First-principles data

| Compound | Symmetry | Method | Result |
|---|---|---|---|
| Mg5Sc6Tl | Cmmm | r²SCAN | resistivity × MFP, worst axis 26.1 ×10⁻¹⁶ Ω m² |
| Ge2PtS2Te2 | C2/m | r²SCAN+rVV10 | volume per atom 23.7 Å^3/atom |
| RhS8Sb3 | R-3m | r²SCAN+rVV10 | N(E_F) including spin-orbit coupling 0.46 per eV per atom |
| La3Pd2Sn4 | C2/m | r²SCAN | imaginary dielectric function ε_2 (interband only) at 3 eV 11; imaginary dielectric function ε_2 (interband only) at 5 eV 8.6 |